Simulation summary

At the HSE06 level, interstitial H next to interstitial O in monoclinic HfO2 in P21/c (net spin 1 μB at charge -2 and 0 μB at charge -3, in a metastable form at charge -3) (remark: one charge is never the lowest (negative U); the pair isn't bound at some charges; one vibration describes it poorly; from an extrapolated curve; such barriers missed their lab check, and real ones can be far lower) shows a ΔE$_{b}$ for e⁻ capture (Marcus), initial charge state -2 of 0.08 eV.
According to r2SCAN, a pair made of substitutional O on the As site and a H interstitial in As1 Ga1 (net spin 1 μB at charge +1 and 0 μB at charge 0, in a metastable form at charge 0) (remark: one charge is never the lowest (negative U); it has rearranged away from the named sites; one vibration describes it poorly; from an extrapolated curve; such barriers missed their lab check, and real ones can be far lower) has a ΔE$_{b}$ for e⁻ capture (Marcus), initial charge state +1 of 0.00 eV, a classical hole trapping barrier from configuration-coordinate potential energy curves, defect charge 0 before capture of 0.14 eV and a Marcus barrier for hole capture in charge state 0 of 0.05 eV.
At the r2SCAN level, a pair made of substitutional C on the N site and a H interstitial in β-Si$_{3}$N$_{4}$ in P6$_{3}$/m, no. 176 (on the N site with 3 Si neighbours at a mean 1.74 Å, net spin 1 μB at charge -1 and 0 μB at charge -2, in a metastable form at charge -2) (remark: one charge is never the lowest (negative U); the pair isn't bound at some charges; from an extrapolated curve; such barriers missed their lab check, and real ones can be far lower) shows a ΔE$_{b}$ for e⁻ capture (Marcus), initial charge state -1 of 0.31 eV, a classical hole trapping barrier from configuration-coordinate potential energy curves, defect charge -2 before capture of 1.58 eV and a Marcus barrier for hole capture in charge state -2 of 1.48 eV.
According to HSE06, a pair made of substitutional P on the C site and a C self-interstitial in 4H-SiC (on the quasi-cubic site of C, net spin 1 μB at charge +2 and 0 μB at charge +1, in a metastable form at charge +1) (remark: the pair isn't bound at some charges; other motions may carry the capture; such barriers missed their lab check, and real ones can be far lower) has a ΔE$_{b}$ for e⁻ capture (Marcus), initial charge state +2 of 0.95 eV.
At the HSE06 level, a pair made of substitutional P on the Ge site and a Ge vacancy in zinc-blende Si$_{0.5}$Ge$_{0.5}$ (an ordered alloy, net spin 1 μB at charge 0 and 0 μB at charge -1) (remark: the same atoms are lower as another defect; it has rearranged away from the named sites; the carrier changes its orbital on the way; one vibration describes it poorly; such barriers missed their lab check, and real ones can be far lower) shows a Marcus barrier for hole capture in charge state -1 of 0.07 eV.
At the DD-r2SCAN level, a pair made of substitutional C on the O site and an O vacancy in β-Ga$_{2}$O$_{3}$ in C2/m, no. 12 (on the O site with 4 Ga neighbours at a mean 2.01 Å and the O site with 3 Ga neighbours at a mean 1.87 Å, net spin 0 μB at charge +2 and 1 μB at charge +1, in a metastable form at charge +1) (remark: one charge is never the lowest (negative U); one vibration describes it poorly; the host also self-traps holes; from an extrapolated curve; such barriers missed their lab check, and real ones can be far lower) shows a Marcus barrier for hole capture in charge state +1 of 0.57 eV.
According to HISS, a pair made of substitutional Al and a Fe interstitial in Si (net spin 4 μB at charge +1 and 3 μB at charge 0) (remark: such barriers missed their lab check, and real ones can be far lower) has a Marcus barrier for hole capture in charge state 0 of 0.07 eV.
According to HSE06, substitutional Si on the B site in hexagonal BN (net spin 0 μB at charge +1 and 1 μB at charge 0) (remark: other motions may carry the capture; one vibration describes it poorly; from an extrapolated curve; such barriers missed their lab check, and real ones can be far lower) has a Marcus barrier for hole capture in charge state 0 of 0.25 eV.
According to DD-r2SCAN, Ni on La's site in hexagonal La2O3 in P-3m1 (net spin 2 μB at charge -1 and 1 μB at charge -2, in a metastable form at charge -1) (remark: it has rearranged away from the named sites; the host also self-traps holes; such barriers missed their lab check, and real ones can be far lower) has a Marcus barrier for hole capture in charge state -2 of 1.57 eV.
At the r2SCAN level, Au on Ti's site in tetragonal SrTiO3 in I4/mcm (net spin 0 μB at charge +1 and 1 μB at charge 0) (remark: one charge is never the lowest (negative U); the carrier changes its orbital on the way; depends on the cell's size; may include a distortion of the host itself; such barriers missed their lab check, and real ones can be far lower) shows a ΔE$_{b}$ for e⁻ capture (Marcus), initial charge state +1 of 0.01 eV, a classical hole trapping barrier from configuration-coordinate potential energy curves, defect charge 0 before capture of 0.02 eV and a Marcus barrier for hole capture in charge state 0 of 0.02 eV.
At the HSE06 level, substitutional Ir on the Ga site in Ga1 P1 (net spin 0 μB at charge 0 and 1 μB at charge -1, in a metastable form at charge -1) (remark: the spin is unsure; such barriers missed their lab check, and real ones can be far lower) shows a ΔE$_{b}$ for e⁻ capture (Marcus), initial charge state 0 of 1.13 eV and a Marcus barrier for hole capture in charge state -1 of 1.87 eV.
According to r2SCAN, As on Ge's site in rutile GeO2 in P42/mnm (net spin 1 μB at charge 0 and 0 μB at charge -1) (remark: one charge is never the lowest (negative U); one charge would lose its carrier to a band; from an extrapolated curve; such barriers missed their lab check, and real ones can be far lower) has a ΔE$_{b}$ for e⁻ capture (Marcus), initial charge state 0 of 0.25 eV and a Marcus barrier for hole capture in charge state -1 of 0.81 eV.
At the r2SCAN level, a B interstitial in cubic diamond (C) (net spin 1 μB at charge 0 and 0 μB at charge -1) (remark: the same atoms are lower as another defect; may be a broken-symmetry spin state; it has rearranged away from the named sites; other motions may carry the capture; such barriers missed their lab check, and real ones can be far lower) shows a ΔE$_{b}$ for e⁻ capture (Marcus), initial charge state 0 of 1.51 eV.
According to HSE06, Zn on Hf's site in HfZrO4 in Pc (net spin 0 μB at charge 0 and 1 μB at charge -1) (remark: one charge is never the lowest (negative U); one vibration describes it poorly; the host also self-traps holes; from an extrapolated curve; such barriers missed their lab check, and real ones can be far lower) has a Marcus barrier for hole capture in charge state -1 of 0.23 eV.
According to HSE06, substitutional P on the O site in rutile SnO$_{2}$ (net spin 0 μB at charge +7 and 1 μB at charge +6, in a metastable form at charge +6) (remark: it has rearranged away from the named sites; one charge is never the lowest (negative U); an unsure charge correction; from an extrapolated curve; such barriers missed their lab check, and real ones can be far lower) has a ΔE$_{b}$ for e⁻ capture (Marcus), initial charge state +7 of 0.19 eV and a Marcus barrier for hole capture in charge state +6 of 0.13 eV.
At the HSE06 level, a B interstitial in low quartz (SiO$_{2}$) (net spin 0 μB at charge +1 and 1 μB at charge 0, in a metastable form at charge +1) (remark: one charge is never the lowest (negative U); such barriers missed their lab check, and real ones can be far lower) shows a ΔE$_{b}$ for e⁻ capture (Marcus), initial charge state +1 of 0.36 eV and a Marcus barrier for hole capture in charge state 0 of 1.42 eV.